Simulation summary

formula	symmetry	system	method	remark	result	experimental value
BaBeSiO2F4	No. 4	-	r²SCAN	-	ΔE_f -3.6 eV per atom	-
Ba4Mn3Po(PO4)8	No. 2	-	r²SCAN+U	the magnetic order is undecided	maximum magnetic moment on an individual atom 2.61 μ_B; saturation magnetisation μ_0M_s 0.05 T; lowest energy among non-FM spin configurations, referenced to FM -3 meV per magnetic atom	-
AcTaO4	No. 62	-	r²SCAN+rVV10	-	ΔE_f -3.6 eV per atom	-
LaCdTiNbO7	No. 74	(0 1 1) surface plane	PBEsol	-	surface energy per unit area 1.0 J/m2	-
Pb7GdTh8SeCl47	No. 1	-	r²SCAN+rVV10	the magnetic order is undecided	maximum magnetic moment on an individual atom 6.96 μ_B; saturation magnetisation μ_0M_s 0.05 T; lowest energy among non-FM spin configurations, referenced to FM 0.0 meV per magnetic atom	-
germanium diselenide	No. 24	-	r²SCAN+rVV10	-	modulus of rigidity (G) 14 GPa; Young's modulus 36 GPa	GeSe2 (amorphous): shear modulus 10 GPa, Young's modulus 27.5 GPa
alpha-lead orthovanadate	-	Tl_Pb center	the study of a defect (r²SCAN, against HSE06's band edges)	-	defect formation energy at mid-gap under the most favorable growth conditions 0.56 eV	-
Mg3Hf4Co4Cu3Sb7	No. 44	(0 1 0) surface plane, without spin polarization	r²SCAN	-	surface energy per unit area 1.3 J/m2	-